First-principles data

- Cl on O's site in amorphous Ga-Zn oxide (Ga:Zn = 1:1), at an O site originally bonded to Ga at 1.79 Å, Zn at 1.90 Å, Zn at 1.95 Å: HSE06 (remark: a learned potential made the glass; not checked against measurements; one site in one model; the ion has left its site, so it's more like an interstitial near a neutral vacancy) Ec − ε(1+/1-) 0.33 eV
- the reaction AlH(CH3)Br* → AlHBr* + CH3* on Al-terminated Al3Ta(110): RPBE//rev-vdW-DF2 (remark: this method puts whole depositions too far uphill) ΔE of reaction with adsorbates at infinite separation 0.58 eV
- cubic ZrP, (001) single crystal, transport along [110], fully diffuse surface scattering (p = 0): r2SCAN + a Boltzmann size-effect model (remark: not checked against measurements; its bulk resistivity comes from a calculation that missed its lab check) thin-film resistivity at 295 K and 5 nm thickness 32.9 micro-ohm cm, thin-film resistivity at 295 K and 10 nm thickness 30.3 micro-ohm cm, thin-film resistivity at 295 K and 20 nm thickness 29.0 micro-ohm cm
- the C54 TiSi2(001) / 6.8 C atoms per nm² / C54 TiSi2(001) junction, listed from the bottom up, close-packed rows parallel, with a the shortest axis and c the longest: r2SCAN + Landauer transport (remark: this method missed its lab check on sharp joins of pure metals; an idealized interface; a lower structure may exist) RA product 2.90 fΩ m², mean reflection coefficient for electrons 61.0 %, area-normalized Landauer conductance 0.2102 ×10¹⁵ S/m²
- H-passivated Si0.5Ge0.5(100)-2×1 (one H on every dimer atom) after an uptake of 1.6 HF/nm², recoil ejection of SiF2 from the surface, kick along the outward normal to the group SiF2 as a whole, which has 1 Si-Si and 1 Si-Ge bonds to the surface and whose Si lies 1.45 Å below the highest atom, 1.22 nm² cell at 0 K, one trajectory after a recoil of 4.909 eV: r2SCAN molecular dynamics peak restoring force on the SiF2 group 3.29 eV/Å, outward normal displacement Δz of SiF2 at the force maximum 1.01 Å, polar emission angle of SiF2 on clearing the surface 6 deg, lateral kinetic energy of SiF2 as it clears the surface 0.00 eV, rotation-vibration kinetic energy of the SiF2 fragment as it breaks free of the surface 0.16 eV, slab kinetic energy as SiF2 clears the surface 0.76 eV
- ZnGaInO4 (No. 10), Sc substituting for Ga, cation-ordered structure, lowest-energy configuration for each charge state: HSE06 (remark: not checked against measurements) ΔE^f (q = 0, hydrostatic, ΔV/V0 = -1.5%) 100 meV, ΔE^f (q = 0, hydrostatic, ΔV/V0 = +1.5%) -97 meV, change in defect formation energy at -2% biaxial strain in the (001) plane for charge state 0 94 meV, change in defect formation energy at +2% biaxial strain in the (001) plane for charge state 0 -51 meV, change in defect formation energy at -1% strain under uniaxial stress along [100], charge state 0 0 meV, change in defect formation energy at +1% strain under uniaxial stress along [100], charge state 0 0 meV
- TiN(001)/a-Al2O3/TiN(001) sandwich structure, interface no. 1: HSE06 (remark: one small model of the interface; this method failed its lab check on electron barriers) p-type SBH, EF − E_VBM(oxide) 4.95 eV
- hydroxylated m-ZrO2(-111) with 4.5 bridging OH/nm², tricarbonyl(trimethylenemethane)ruthenium adsorbed on a full inhibitor layer of aniline (bound by aniline + OH* → C6H6N* + H2O; 2.3 per nm²), less one molecule per cell,, slab cell with a surface area of 1.33 nm²: r2SCAN+rVV10 (remark: not checked against measurements) molecular adsorption energy (negative if bound) -0.98 eV
- aqueous equilibrium [Hf(OH)2(H2O)6]²⁺ + Cl⁻ + H⁺ ⇌ [HfCl(OH)(H2O)6]²⁺ + H2O: r2SCAN-D4/SMD//B3LYP-D4 with 12 explicit outer waters (remark: not checked against measurements, and ωB97M-V/SMD's mean absolute error on binding constants is 1.8 log units) logarithm of the equilibrium constant (log_10 K) at 25 °C -3.1
- the gas-phase reaction GaMe2(NEtMe) → GaHMe2 + MeN=CHMe: r2SCAN-D4//PBE0-D3(BJ) (remark: not checked against measurements) one-step activation enthalpy at 298 K 133.0 kJ/mol
- Rb + Hf system (two neutral atoms in free space), lowest state found, referenced to the free atoms: scalar-relativistic r2SCAN (remark: not checked against measurements; lacks spin-orbit coupling, which matters here) interaction energy at a separation of 1.1 Å 145.1 eV, interaction energy at a separation of 1.2 Å 96.27 eV, interaction energy at a separation of 1.3 Å 65.16 eV, interaction energy at a separation of 1.4 Å 44.49 eV, interaction energy at a separation of 1.5 Å 30.72 eV, interaction energy at a separation of 1.6 Å 21.16 eV
- single tungsten solute atom on a substitutional site 2.5 Å below the (110) surface of copper: rev-vdW-DF2 (remark: this method missed its lab check on pure metals) formation energy of substitutional W on the Cu site (referenced to the elemental solids) 2.04 eV, segregation energy E_seg with respect to the same type of site at a depth of 3.7 Å (negative if this site is favoured) -0.01 eV
- a (110) superlattice of rock-salt SrO and BaO, 2 and 2 cation planes in turn, stress-free, space group Pmmn, pseudocubic axes a ≤ b: LDA (remark: not checked against measurements) cell parameter a 5.254 Å, cell parameter along the b axis 5.254 Å, length of lattice vector c 5.255 Å, volume per formula unit 36.26 Å^3, maximum deviation of the cell angles from 90° 0.8 deg
- NaCl-type AlN with O substituting 12.5% of the anions, charge-balanced by vacancies on 4.17% of the cation sites, fully relaxed Al46N42O6 supercell: r2SCAN+rVV10 mean Bader net atomic charge on aluminum 2.55 e, mean Bader net atomic charge on nitrogen -2.54 e, mean Bader net atomic charge on oxygen -1.77 e
- the gas-phase dissociation GaMe2(nBu)⁺ → GaMe(nBu)⁺ + CH3: ωB97M-V//ωB97X-D3(BJ) (remark: not checked against measurements) dissociation energy at 0 K 0.81 eV
- zircon-type HfSiO4, Si on the Hf site, charge +2, spin 1, about C1 symmetry, nucleus: O with 1 Si at 1.72 Å and 1 Hf at 2.38 Å, with the most spin: PBEsol on HSE06 geometries (remark: a lower, rearranged state exists) Fermi contact hyperfine coupling a_iso of ¹⁷O -9.49 MHz, electron–nuclear dipolar coupling constant T for ¹⁷O (A∥ = A_iso + 2T) -40.7 MHz, CQ(¹⁷O) -7.25 MHz, spin density integrated over the atom's Voronoi cell 0.563 electrons
- amorphous 5:1:6 indium-gallium-zinc oxide, Zn atom (bonded to 4 O; 2.27 Å from the defect) at an O vacancy holding two H (charge +2; as one H on metal and a hydroxyl; the missing O was bonded to 1 In and 3 Zn; nearest metals Zn at 1.8 Å, In at 2.0 Å, Zn at 2.4 Å, Zn at 2.4 Å and In at 3.6 Å): r2SCAN (remark: such values missed their lab check; a learned potential made the glass; includes a lasting rearrangement of the glass; the sign means little, as η is near 1) C_Q(⁶⁷Zn) 13.8 MHz, EFG tensor asymmetry 0.94
- bilayer of GaSe-type In2SSe (Se-In-In-S from the bottom) on InSe in AbbA CaaC stacking, stacking listed bottom to top, anions in uppercase, layers strained to a common in-plane lattice constant: r2SCAN+rVV10 (remark: not checked against measurements) E_VBM relative to the top-surface vacuum level, at k = Γ + 0.19(K − Γ) -6.176 eV, contribution of layer 1 from the bottom to the valence band maximum 49 %, contribution of layer 2 from the bottom to the valence band maximum 51 %, energy of the conduction band bottom at the zone centre with the top-side vacuum level set to zero -4.599 eV, layer 1 contribution to the CBM (layers counted from the bottom) 35 %, layer 2 contribution to the CBM (layers counted from the bottom) 65 %
- amorphous TiO2 with 4.1 OH per 100 Å² of surface, tetrakis(dimethylamido)hafnium adsorbed on a full inhibitor layer of trimethoxy(propyl)silane (bound by Si(nPr)(OMe)3 + H* → SiC5H13O2* + CH4O; 2.0 per nm²), slab cell with a surface area of 1.46 nm²: transition-state theory on rev-vdW-DF2//r2SCAN+rVV10 (remark: not checked against measurements; one patch of a glass that a learned potential made; with estimated vibrations) molecular desorption activation energy from the local Arrhenius slope at 250 °C 0.69 eV, log10 of the molecular desorption rate constant in s⁻¹ at 150 °C 10.9, log10 of the molecular desorption rate constant in s⁻¹ at 250 °C 12.5
- α-quartz SiO2 (P3221), C on O's site next to Mg on Si's site, charge -1, spin 1/2, about C1 symmetry, nucleus: Mg with 3 O at 1.85 to 2.41 Å and 1 C at 2.06 Å, part of the defect, 2.06 Å from the atom with the most spin: HSE06 (remark: the isotropic part lacks core polarization) ²⁵Mg HFC principal component Aii (smallest in magnitude) 7.79 MHz, intermediate-magnitude principal value of the ²⁵Mg hyperfine tensor 8.45 MHz, largest-magnitude principal value of the ²⁵Mg hyperfine tensor 9.08 MHz
- gas-phase reaction NBr2 → NBr + Br: a collision-limit estimate on ωB97M(2)//PBE0-D3(BJ) (remark: not checked against measurements) upper bound on log10(k∞/s⁻¹) at 200 °C -1.0, upper bound on log10(k∞/s⁻¹) at 300 °C 1.9, upper bound on log10(k∞/s⁻¹) at 400 °C 4.0
- gas-phase reaction NiCl2(tmeda) → NiCl(tmeda) + Cl, tmeda: tetramethylethylenediamine: PBE0-D3(BJ) BDE at 298 K 360.4 kJ/mol, ΔS(298 K, 1 bar) for the reaction 144 J/(mol K)
- (001) CuCl2, reaction Cu(hfac)* + Cl* + Hhfac(g) → Cu(hfac)2* + HCl(g) at a top Cu atom (originally bonded to 4 Cl), A = 1.67 nm² per surface cell: r2SCAN+rVV10 (remark: not checked against measurements; a lower magnetic state may exist; its electronic state is in doubt) ΔE_uptake of the ligand 0.22 eV
- polar orthorhombic (Pca21) HfO2 with Gd on 3.12% of the cation sites and Nb on 3.12% of the cation sites, unstressed, one Hf30GdNbO64 SQS, +P to −P along the lowest unconstrained path located, 32 f.u. switched: HSE06 on r2SCAN+rVV10 geometries (remark: 4f levels left out) computed bandgap (at the transition state) 4.7 eV
- bare W(110) as against amorphous SiO2 with 4.1 × 10¹⁴ OH/cm², initial uptake of tetrakis(ethylmethylamido)hafnium after the inhibitor (dimethylamino)trimethylsilane (100 Pa; a layer with a one-molecule gap in each cell wherever it stays), 10 Pa precursor partial pressure: transition-state theory on rev-vdW-DF2//r2SCAN+rVV10 (no better than guessing on published processes) (remark: this method missed its lab check on sticking probabilities; first steps on ideal surfaces, not a film's selectivity; one patch of a glass that a learned potential made; the slab has a lower form; this approach missed its lab check on selectivity; uptake on SiO2 is rough) log10(R_W(110)/R_SiO2) for uptake at 150 °C 10.1, log10(R_W(110)/R_SiO2) for uptake at 250 °C 10.4
- CH3CCH_ad → CH2CCH_ad + H_ad on PtSi (011) (Si-terminated, axes b < a < c): rev-vdW-DF2 (remark: not checked against measurements) ΔE of reaction with adsorbates at infinite separation 0.36 eV
- Cd + Au system (two neutral atoms in free space), different orbitals for different spins, lowest state found: scalar-relativistic r2SCAN net number of unpaired electrons at 0.4 Å 1, net number of unpaired electrons at 0.45 Å 1, net number of unpaired electrons at 0.6 Å 1, net number of unpaired electrons at 0.7 Å 1, net number of unpaired electrons at 0.8 Å 1, net number of unpaired electrons at 0.9 Å 1
- bare Cu(111) versus amorphous SiO2 with 4.1 OH per nm², initial uptake of HfI4 after the inhibitor bis(dimethylamino)dimethylsilane (100 Pa; a layer with a one-molecule gap in each cell wherever it stays), precursor at 10 Pa: transition-state theory on rev-vdW-DF2//r2SCAN+rVV10 (no better than guessing on published processes) (remark: this method missed its lab check on sticking probabilities; first steps on ideal surfaces, not a film's selectivity; one patch of a glass that a learned potential made; the reference surface relaxed to a lower form; the slab has a lower form; this approach missed its lab check on selectivity; uptake on Cu(111) may be too high; uptake on SiO2 may be too high) log10(R_Cu(111)/R_SiO2) for uptake at 150 °C 4.4, log10(R_Cu(111)/R_SiO2) for uptake at 250 °C 4.6
- Be on W's site in amorphous WN, mean over sites: RPBE on r2SCAN geometries (remark: not checked against measurements; a learned potential made the glass; only 1 site gave a value; sites were chosen for an easy hop of the host's atom) Em into a neighbouring V_W 0.41 eV
- vapor-phase SiF2 insertion into a bond of GaF3 producing Ga(SiF3)F2: ωB97X-D3(BJ) Hirshfeld charge at the Ga center of the product 0.61 e, Hirshfeld charge at the Si center of the product 0.51 e
- rutile TiO2 with 1 Al for Ti and 1 V for Ti in 8 formula units, lowest arrangement found, stress-free, space group P1, the ideal rutile cell's axes a ≤ b: LDA (remark: not checked against measurements; the cell is polar, so this may be a frozen ferroelectric's response; undoped rutile TiO2 comes out much too soft; includes local shifts around the defects) P_ionic from formal oxidation states 12.1 μC cm⁻²
- breaking of the silicon-silicon bond in Si(SiH3)F2-SiH3 (a molecular model of silicon) by the OH⁻ ion in water, associative attack at 1 molar etchant, with 3 more water molecules included explicitly: DLPNO-CCSD(T)/CBS//B3LYP-D4 plus ωB97M-V/SMD solvation (remark: this method missed its lab check) ΔG of the product complex vs. separated reactants (25 °C) -166.2 kJ/mol